VCa$_{2}$O$_{3}$ in P$\bar{3}$m1, trigonal, calculated at 300 K by r²SCAN+U -> phonon frequency at which cumulative κ$_{lat}$ reaches 50% of the total 133 1/cm, phonon frequency at which cumulative κ$_{lat}$ reaches 90% of the total 263 1/cm
CaCu5-type Cu$_{5}$Sr by DFT-r2SCAN -> resistivity at 300 K with current parallel to a 14 μΩ·cm, c-axis resistivity at 300 K 6.8 μΩ·cm
MoKSbO$_{5}$ in P2$_{1}$/c, monoclinic by DFT-r2SCAN -> K-projected mean phonon frequency 127 1/cm, Mo-projected mean phonon frequency 289 1/cm, Sb-projected mean phonon frequency 155 1/cm, O-projected mean phonon frequency 414 1/cm
TlIn3F10 in Pmma, electrons by r²SCAN + spin-orbit coupling -> Seebeck coefficient at 900 K and a carrier concentration of 1e+18 cm⁻³ -669 μV/K, Seebeck coefficient at 900 K and a carrier concentration of 1e+19 cm⁻³ -471 μV/K, Seebeck coefficient at 900 K and a carrier concentration of 1e+20 cm⁻³ -274 μV/K, Seebeck coefficient at 900 K and a carrier concentration of 1e+21 cm⁻³ -90 μV/K